crystal & case & theory & remark & result \\
\hline
clean Ru(0001) & dicarbonyl(cyclopentadienyl)cobalt adsorbed on a full inhibitor layer of butanethiol (bound by BuSH → C4H9S* + ½ H2; 5.7 per nm²), surface cell area 1.57 nm², p = 10 Pa & transition-state theory on rev-vdW-DF2//r²SCAN+rVV10 & not checked against measurements; with estimated vibrations & lg θ$_{eq}$ for molecular adsorption at 250 °C, with no reactions considered -10.9 \\
bare Mo(110) & MoCl5 adsorbed on a full inhibitor layer of trichloro(propyl)silane (bound by Si(nPr)Cl3 → SiC3H7* + 3 Cl*; 2.0 per nm²), 1.54 nm² cell, gas at 10 Pa & transition-state theory on optB88-vdW//r²SCAN+rVV10 & not checked against measurements; the inhibitors move aside, over an unknown barrier; with estimated vibrations & lg θ$_{eq}$ for molecular adsorption at 400 °C, with no reactions considered -1.2 \\
β-Si3N4(0001) with 6.0 Si-H and 6.0 NH per nm² & HfCl4 adsorbed, 1.50 nm² cell, gas at 10 Pa & transition-state theory on optB88-vdW//r²SCAN+rVV10 & not checked against measurements & lg θ$_{eq}$ for molecular adsorption at 250 °C, with no reactions considered -6.1 \\
AlN(0001) with θ(NH$_{2}$) = 0.75 and θ(NH$_{3}$) = 0.25 per top-layer Al atom & pyridine adsorbed, surface cell area 1.00 nm², p = 10 Pa & transition-state theory on r²SCAN+rVV10 & not checked against measurements; the polar slab has an unscreened field & lg θ$_{eq}$ for molecular adsorption at 250 °C, with no reactions considered -7.4 \\
amorphous Ta2O5 with 4.7 OH per nm² & MoO2Cl2 adsorbed on a full inhibitor layer of aniline (bound by aniline + OH* → C6H6N* + H2O; 3.9 per nm²), 1.27 nm² cell, gas at 10 Pa & transition-state theory on optB88-vdW//r²SCAN+rVV10 & not checked against measurements; one patch of a glass that a learned potential made; the slab has a lower form; with estimated vibrations & lg θ$_{eq}$ for molecular adsorption at 400 °C, with no reactions considered -8.8 \\
bare W(110) & MoOCl4 adsorbed on a full inhibitor layer of butylphosphonic acid (bound by BuPO3H2 → PC4H10O3* + ½ H2; 5.4 per nm²), less one molecule per cell,, 1.48 nm² cell, gas at 10 Pa & transition-state theory on rev-vdW-DF2//r²SCAN+rVV10 & not checked against measurements; each molecule is taken to wait as the bound ion; the adsorbed precursor is ionized, so this holds only at about one per cell; the reference layer relaxed to a lower form; with estimated vibrations & lg θ$_{eq}$ for molecular adsorption at 400 °C, with no reactions considered 0.0 \\
non-crystalline Al$_{2}$O$_{3}$ with 7.2 surface OH groups per square nanometer & bis(ethylcyclopentadienyl)ruthenium adsorbed on a full inhibitor layer of (dimethylamino)trimethylsilane (bound by SiMe3(NMe2) + H* → SiC3H9* + C2H7N; 2.7 per nm²), less one molecule per cell,, surface cell area 1.11 nm², p = 10 Pa & transition-state theory on ωB97M-V//r²SCAN+rVV10 & not checked against measurements; one patch of a glass that a learned potential made; the slab has a lower form; with estimated vibrations & lg θ$_{eq}$ for molecular adsorption at 250 °C, with no reactions considered -4.9 \\
Cu2O(100) with 5.6 bridging OH per nm² (a model of copper's native oxide) & HfCl4 adsorbed on a full inhibitor layer of aniline (bound by aniline + OH* → C6H6N* + H2O; 4.2 per nm²), less one molecule per cell,, 1.43 nm² cell, gas at 10 Pa & transition-state theory on optB88-vdW//r²SCAN+rVV10 & not checked against measurements; with estimated vibrations & lg θ$_{eq}$ for molecular adsorption at 250 °C, with no reactions considered -1.2 \\
non-crystalline SiO$_{2}$ with 4.1 surface OH groups per square nanometer & MoCl5 adsorbed on a full inhibitor layer of phenylphosphonic acid (bound by PhPO3H2 + OH* → PC6H6O3* + H2O; 3.4 per nm²), surface cell area 1.45 nm², p = 10 Pa & transition-state theory on HSE06-D3(BJ)//r²SCAN+rVV10 & not checked against measurements; one patch of a glass that a learned potential made; the slab has a lower form; with estimated vibrations & lg θ$_{eq}$ for molecular adsorption at 400 °C, with no reactions considered -7.9 \\
hydroxylated monoclinic ZrO2(-111), with 4.5 bridging OH per nm², carrying the product of Mo(CO)6 → Mo(CO)5* + CO & H2 adsorbed, surface cell area 1.33 nm², p = 10 Pa & transition-state theory on optB88-vdW//r²SCAN+rVV10 & not checked against measurements & lg θ$_{eq}$ for molecular adsorption at 250 °C, with no reactions considered -8.0 \\
clean (001) surface of C54-TiSi$_{2}$ & HfCl4 adsorbed on a full inhibitor layer of bis(dimethylamino)dimethylsilane (bound by SiMe2(NMe2)2 → SiC4H12N* + C2H6N*; 1.3 per nm²), surface cell area 1.57 nm², p = 10 Pa & transition-state theory on r²SCAN+rVV10 & not checked against measurements; it binds more strongly between the inhibitors; the slab has a lower form; with estimated vibrations & lg θ$_{eq}$ for molecular adsorption at 250 °C, with no reactions considered -10.2 \\
non-crystalline TiO$_{2}$ with 4.1 surface OH groups per square nanometer & MoCl5 adsorbed on a full inhibitor layer of (dimethylamino)trimethylsilane (bound by SiMe3(NMe2) + H* → SiC3H9* + C2H7N; 3.4 per nm²), less one molecule per cell,, surface cell area 1.46 nm², p = 10 Pa & transition-state theory on r²SCAN+rVV10 & not checked against measurements; one patch of a glass that a learned potential made; with estimated vibrations & lg θ$_{eq}$ for molecular adsorption at 400 °C, with no reactions considered -8.1 \\
bare TiN(100) & phenylphosphonic acid adsorbed, 1.16 nm² cell, gas at 10 Pa & transition-state theory on rev-vdW-DF2//r²SCAN+rVV10 & not checked against measurements & lg θ$_{eq}$ for molecular adsorption at 250 °C, with no reactions considered -0.3 \\
Si(100)-(2×1):H with one H per dimer atom & HfCl4 adsorbed, surface cell area 1.18 nm², p = 10 Pa & transition-state theory on optB88-vdW//r²SCAN+rVV10 & not checked against measurements & lg θ$_{eq}$ for molecular adsorption at 250 °C, with no reactions considered -7.6 \\
non-crystalline HfO$_{2}$ with 6.7 surface OH groups per square nanometer & tetrakis(ethylmethylamido)hafnium adsorbed on a full inhibitor layer of butanethiol (bound by BuSH + OH* → C4H9S* + H2O; 3.3 per nm²), less one molecule per cell,, surface cell area 1.19 nm², p = 10 Pa & transition-state theory on ωB97M-V//r²SCAN+rVV10 & not checked against measurements; one patch of a glass that a learned potential made; with estimated vibrations & lg θ$_{eq}$ for molecular adsorption at 250 °C, with no reactions considered -4.8 \\
clean Cu(111) & tetrakis(dimethylamido)hafnium adsorbed on a full inhibitor layer of ethanethiol (bound by EtSH → C2H5S* + ½ H2; 6.1 per nm²), surface cell area 1.48 nm², p = 10 Pa & transition-state theory on optB88-vdW//r²SCAN+rVV10 & not checked against measurements; with estimated vibrations & lg θ$_{eq}$ for molecular adsorption at 250 °C, with no reactions considered -9.4 \\